First-principles data

Q: What does PBEsol on HSE06 geometries give for Rh on Ga's site in wurtzite GaN in P63mc (charge -1, spin 3/2, about C3v symmetry, nucleus: Ga with 4 N at 1.95 Å, 5.19 Å from the atom with the most spin) (remark: the isotropic part lacks core polarization)?
A: The Fermi contact term for ⁶⁹Ga is 9.72 MHz and the ⁶⁹Ga anisotropic hyperfine parameter b (A∥ = a + 2b) is 0.52 MHz.

Q: What does RPBE ΔSCF on r²SCAN+rVV10 geometries give for a surface Cu atom (bonded to H and 9 Cu, and to Si of the adsorbate; 0.1 Å above the adsorbate-free surface's top heavy atom) beside reacted SiH2Br2 (split into BrH2Si (on Cu) and Br (on Cu)) on bare Cu(111) slab (1.14 nm⁻² coverage) (remark: its lab check passed, but had no case like this; other products may be lower)?
A: The binding energy of the Cu 2p3/2 photoemission line (zero at the Fermi level, calibrated using one measured line) is 933.03 eV and the copper 2p3/2 core-electron binding energy shift (ΔCEBE) from the same level in the substrate is 0.22 eV.

Task: estimate the HSE06 on r²SCAN+rVV10 geometries result for zb-AlN with 18.8% of the cations replaced by Be and 6.25% of the N sites left vacant for charge compensation (zero stress, one Al39Be9N45 special quasirandom structure (SQS)) (remark: this method missed its lab check).
Answer: calculated electronic band gap (counting any defect levels) 2.79 eV

Task: estimate the PBEsol result for Ni incorporated on the Hf sublattice in monoclinic hafnium oxide (-2 charge state with 2 unpaired e⁻).
Answer: d(Ni–O) for the 4th nearest O atom 2.15 Å, Ni–O stretching force constant for the 4th nearest O atom 0.2 eV/Å², d(Ni–O) for the 5th nearest O atom 2.27 Å, Ni–O stretching force constant for the 5th nearest O atom -1.4 eV/Å², d(Ni–O) for the 6th nearest O atom 2.27 Å and Ni–O stretching force constant for the 6th nearest O atom -0.9 eV/Å²

Q: What does PBEsol give for Zn diffusion along the Σ5 (210)[001] symmetric tilt grain boundary in bcc Mo (remark: the same calculation in r2SCAN missed its lab check; may depend on the cell's width)?
A: The activation energy Q for diffusion parallel to [001], incl. any defect formation is 2.64 eV, the activation energy Q for diffusion parallel to [1-20], incl. any defect formation is 3.42 eV, the activation energy difference relative to bulk diffusion, along the easiest direction is -1.54 eV and the lowest grain-boundary diffusion activation energy relative to bulk, including the segregation energy is -2.10 eV.

Task: estimate the r2SCAN result for Ta in an interstitial position in alpha-alumina (μ_tot(q = +2) = 1 μB, μ_tot(q = +1) = 2 μB) (remark: one charge is never the lowest (negative U)).
Answer: ΔQ in the one-dimensional configuration coordinate diagram (+2/+1) 0.94 amu^½ Å and maximum atomic displacement between charge states +2 and +1 0.08 Å

Task: estimate the r²SCAN on r²SCAN+rVV10 geometries result for a surface Ga atom (bonded to 3 As, and to O of the adsorbate; 0.6 Å below the adsorbate-free surface's top heavy atom) beside intact adsorbed RuO4 on bare In0.5Ga0.5As(110) (coverage 0.69 per nm²) (remark: the alloy is an ordered stand-in; a bond of the surface opens).
Answer: ground-state QTAIM charge of Ga 0.87 e and QTAIM charge of Ga in the presence of the core hole, including the hole's charge 0.85 e

Q: What does HSE06 ΔSCF on r²SCAN+rVV10 geometries give for a surface Ga atom (bonded to 4 O; 1.8 Å below the adsorbate-free surface's top heavy atom) beside reacted Si2Cl6 (split into Cl4Si2 (on O) and 2 × Cl (on Ga)) on pristine β-Ga2O3(010) (0.73 nm⁻² coverage) (remark: its lab check passed, but had no case like this; the surface is metastable, as it has a lower form; its calibration, in a metal, may not carry over; other products may be lower)?
A: The binding energy Eb of the gallium 2p3/2 level with respect to the vacuum level of the surface without adsorbates (calibrated to one measured line) is 1124.14 eV.

Task: estimate the PBEsol on r²SCAN geometries result for Nb incorporated on the Ru sublattice in cubic ruthenium aluminide in Pm-3m (remark: not checked against measurements).
Answer: Nb impurity formation energy, referenced to bulk Nb and bulk Ru 0.73 eV

Q: What does PBEsol give for the band of the Al-N stretch of NH2 bonded to Al (one mode per cell) at the reacting site after the step N-H* + SiMe3(NMe2) → N-SiMe3* + HNMe2 on NH2/H-terminated AlN(10-10) (one NH2 on each surface Al, one H on each surface N) (computational cell 0.9 nm² in area) (remark: the product may have lower forms)?
A: The ω_harm is 707 1/cm.

Q: What does PBEsol ΔSCF on r²SCAN+rVV10 geometries give for a Hf atom (in C4H13HfN2O; bonded to 2 N and O, and to 2 O of the surface) of the adsorbed product of the step O-Hf(NMe2)3* + H2O → O-Hf(NMe2)2(OH)* + HNMe2 (earlier: Hf(NMe2)4 binds at O-H and loses NMe2 as HNMe2) on hydroxyl-covered monoclinic ZrO2(-111) with a bridging OH density of 4.5 × 10¹⁴ cm⁻² (0.75 nm⁻² coverage) (remark: not checked against measurements; the product may have lower forms; less sure for a transition metal in a compound)?
A: The Hf 4f7/2 chemical shift ΔEB relative to Hf with 4 N nearest neighbours in Hf(NMe2)4 vapour is 0.15 eV.

Q: What does HISS give for an O vacancy near the interface between amorphous Al2O3 and monolayer WSe2, Al2O3 on top (3-coordinated site (all Al) in amorphous Al2O3, 5.5 Å away from interface 2) (remark: one site in one model; includes a wider rearrangement of the stack; an unsure charge correction; a lower structure may be missing; the same calculation in HSE06 missed its lab check)?
A: The Et − EV (+2/0, ML WSe2) is 1.66 eV.